First-principles data

crystal & space group & theory & electronic band gap at the r2SCAN level without SOC [eV] & experiment \\
\hline
KLaCdCl6 & P-31c & DFT (r2SCAN) & 4.95 & - \\
C$_{22}$H$_{28}$N$_4$O$_6$ & P$\bar{1}$ & DFT (r2SCAN) & 3.35 & - \\
CaP$_2$N$_4$ & Cc & DFT (r2SCAN) & 4.08 & - \\
Cs$_3$Rb(TeO$_3$)$_2$ & P$\bar{3}$m1 & DFT (r2SCAN) & 3.84 & - \\
potassium hexafluoroantimonate & Ia$\bar{3}$ & DFT (r2SCAN) & 6.31 & - \\
scandium formate & R$\bar{3}$c & DFT (r2SCAN) & 4.19 & - \\
Cs$_2$PtBr$_3$Cl & Amm2 & DFT (r2SCAN) & 2.04 & - \\
Ca2SnO4 & P42/ncm & DFT (r2SCAN) & 3.80 & Ca2SnO4 (Pbam): band gap 5.05 eV \\
LiAlP$_2$Se$_6$ & C2 & DFT (r2SCAN) & 2.34 & - \\
TeCl & C2/m & DFT (r2SCAN) & 1.03 & - \\
Ag$_2$NCl$_3$ & C2/m & DFT (r2SCAN) & 0.19 & - \\
Rb$_4$BaU$_3$O$_{12}$ & Im$\bar{3}$m & DFT (r2SCAN) & 2.20 & - \\
ZnSO4 & I-4 & DFT (r2SCAN) & 5.33 & - \\
MgSe$_2$O$_6$F$_2$ & P$\bar{3}$ & DFT (r2SCAN) & 4.55 & - \\
Cs$_2$Ca$_2$P$_6$O$_{18}$·2H$_2$O & P2$_1$/c & DFT (r2SCAN) & 6.10 & - \\
Rb2CaHf3O8 & R3m & DFT (r2SCAN) & 4.53 & - \\
C$_{16}$H$_{17}$ClO$_6$ & C2 & DFT (r2SCAN) & 4.07 & - \\
Y$_{11}$Ta$_5$O$_{28}$ & Pm & DFT (r2SCAN) & 1.27 & - \\
tungsten dioxydibromide & Cc & DFT (r2SCAN) & 1.44 & - \\
CuInSe2 & I-42m & DFT (r2SCAN) & 1.40 & CuInSe2 (chalcopyrite, I-42d): band gap 1.02 eV (300 K) \\
CsLi$_2$I$_2$Cl & Cmcm & DFT (r2SCAN) & 4.75 & - \\
Cs2KInSb2 & Ibam & DFT (r2SCAN) & 1.27 & - \\
ZnO & F-43m & DFT (r2SCAN) & 1.13 & band gap 3.27 eV (zinc blende) \\
MgZn$_2$S$_3$ & Cmc2$_1$ & DFT (r2SCAN) & 3.25 & - \\
C$_6$H$_8$N$_4$O$_2$ & P2$_1$/c & DFT (r2SCAN) & 0.61 & - \\
Y$_2$ZnTiO$_6$ & R3 & DFT (r2SCAN) & 3.82 & - \\
scandium selenite & P6$_3$/m & DFT (r2SCAN) & 4.48 & - \\
Ba$_2$LaSbO$_6$ & Fm$\bar{3}$m & DFT (r2SCAN) & 4.94 & - \\
LaSnSbO6 & P312 & DFT (r2SCAN) & 4.00 & - \\
LiYS$_2$ & R$\bar{3}$m & DFT (r2SCAN) & 2.37 & - \\
Na$_2$CaZrSe$_4$ & P2/m & DFT (r2SCAN) & 0.97 & - \\
C$_{17}$H$_{15}$N$_3$OS & P$\bar{1}$ & DFT (r2SCAN) & 2.10 & - \\